Computed values

zinc-blende GaSb [F-43m] was studied in GGA-PBEsol, where its volume equals 28.6 Å³/atom.